Nb2SbO7F (space group Cmmm), +3% biaxial strain in the (001) plane, other dimensions held
functional: mBJ
CBM effective mass: 0.34 m0

CsBrF2 (space group R-3m)
functional: DFT (PBEsol)
CBM effective mass: 1.18 m0

Mg$_2$Zn$_3$SSe$_4$ (space group R3m)
functional: DFT (PBEsol)
CBM effective mass: 0.14 m0

PbZrO3 (space group Amm2), +3% shear strain between [100] and [010]
functional: DFT (r2SCAN)
CBM effective mass: 0.36 m0

fcc argon, -0.8% (111) biaxial strain
functional: SCAN+rVV10
CBM effective mass: 0.53 m0
experimental value: unstrained Ar (solid, Fm-3m): electron mass = 0.5 m_e (from Wannier series of Xe impurity, impurity exciton spectra)

Hg$_2$Zn$_3$S$_2$Se$_3$ (space group Imm2)
functional: WC
remark: doubtful: the gap is so narrow that the bands may be inverted
CBM effective mass: 0.05 m0

Ba$_3$ZnN$_2$O (space group P4/mmm)
functional: hybrid DFT (HSE06)
CBM effective mass: 0.55 m0

Yb$_2$O$_2$Te (space group P$\bar{3}$m1), pressure: 3 GPa
functional: LAK
CBM effective mass: 0.37 m0

K$_2$Sb$_2$SSe$_3$ (space group P1)
functional: DFT (PBEsol)
CBM effective mass: 0.36 m0

Li3SbO4 (space group I4/mmm)
functional: DFT (PBEsol)
CBM effective mass: 0.59 m0

selenium monosulfide (space group P1), pressure: 3 GPa
functional: HSE06+D3
CBM effective mass: 0.71 m0

MnB2GeO6 (space group R-3), spins ferromagnetic
functional: r2SCAN+rVV10
CBM effective mass: 0.64 m0